With r2SCAN meta-GGA, we obtain for cubic lithium pertechnetate (LiTcO4) (F-43m) a density ρ of 1.88 g/cm^3, a formation energy with respect to competing phases of 27 meV/atom and an E_coh of 4.97 eV/atom.

With DFT (PBEsol), we obtain for delta-Ni2Al3 a density ρ of 4.88 g/cm^3 and a density of states at the Fermi energy of 0.26 per eV per atom. In the lab, it shows a density of 4.76 g/cm³ (hexagonal).

Calculations on orthorhombic CuAuGeSe3 (Pna21) with r²SCAN+rVV10 yield a density ρ of 6.96 g/cm^3, a formation energy with respect to competing phases of 93 meV/atom and an E_coh of 3.50 eV/atom.

Calculations on tetragonal CaHfO (P4/nmm) with r2SCAN meta-GGA yield a density ρ of 7.60 g/cm^3, a formation energy with respect to competing phases of 190 meV/atom, an E_coh of 5.72 eV/atom and a density of states at the Fermi energy of 0.44 per eV per atom.

With r2SCAN meta-GGA, we obtain for triclinic Cu3HfO5 (P1) a density ρ of 7.48 g/cm^3, a formation energy with respect to competing phases of 162 meV/atom and an E_coh of 5.20 eV/atom.

With r2SCAN meta-GGA, we obtain for monoclinic PtSi2O6 (C2/c) a density ρ of 5.64 g/cm^3, a formation energy with respect to competing phases of 130 meV/atom and an E_coh of 5.65 eV/atom.

Calculations on monoclinic Sc4B3Bi (C2/m) with r2SCAN meta-GGA yield a density ρ of 5.17 g/cm^3, a formation energy with respect to competing phases of 105 meV/atom, an E_coh of 5.27 eV/atom and a density of states at the Fermi energy of 0.38 per eV per atom.

With r2SCAN meta-GGA, we obtain for hexagonal MgVMo3N6 (P6322) a density ρ of 6.72 g/cm^3, a formation energy with respect to competing phases of 1 meV/atom, an E_coh of 5.60 eV/atom and a density of states at the Fermi energy of 0.08 per eV per atom.

Calculations on orthorhombic ZrRuB2 (Pnma) with r2SCAN meta-GGA yield a density ρ of 7.75 g/cm^3, a formation energy with respect to competing phases of 20 meV/atom, an E_coh of 6.88 eV/atom and a density of states at the Fermi energy of 0.23 per eV per atom.

Calculations on Rb2PbLa6SnTe6 (Fm-3m) with r²SCAN+rVV10 yield a density ρ of 5.99 g/cm^3, a formation energy with respect to competing phases of 76 meV/atom, an E_coh of 4.54 eV/atom and a density of states at the Fermi energy of 0.05 per eV per atom.

With r²SCAN+rVV10, we obtain for P2Se3 (P21/c) (no spin) a density ρ of 3.93 g/cm^3 and an E_coh of 3.11 eV/atom.

With r²SCAN+U, we obtain for triclinic Sr3VO5 (P1) a density ρ of 5.10 g/cm^3 and a formation energy with respect to competing phases of 11 meV/atom.

With r²SCAN+rVV10, we obtain for trigonal CrZr2AsSe4 (P3m1) a density ρ of 5.56 g/cm^3, a formation energy with respect to competing phases of 69 meV/atom, an E_coh of 4.91 eV/atom and a density of states at the Fermi energy of 0.12 per eV per atom.

Calculations on trigonal Ga2Mo4O9 (P-3c1) with r²SCAN+U yield a density ρ of 6.58 g/cm^3 and a formation energy with respect to competing phases of 22 meV/atom.

With r2SCAN meta-GGA, we obtain for HfW2O6 (P21/c) a density ρ of 10.22 g/cm^3, a formation energy with respect to competing phases of 36 meV/atom, an E_coh of 7.00 eV/atom and a density of states at the Fermi energy of 0.11 per eV per atom.

With r2SCAN meta-GGA, we obtain for rhombohedral CoAl3O6 (R32) a density ρ of 4.60 g/cm^3, a formation energy with respect to competing phases of 24 meV/atom and an E_coh of 6.04 eV/atom.